Calculated properties

Crystal	System	Method	Mean bond length from Pb to the ligand's carboxyl O [Å]	Mean bond length from Pb to water [Å]	Number of hydrogen bonds donated to the outer waters	Number of hydrogen bonds accepted from the outer waters
[Pb(C$_{6}$H$_{6}$O$_{7}$)(H$_{2}$O)$_{5}$](aq)	pentagonal pyramidal, singlet, ligand bound by 1 carboxyl O, protonated at alcohol O and carboxyl O; ligand, in any protonation state: citrate	B3LYP-D4/C-PCM with 12 explicit outer waters	2.411	2.705	5	8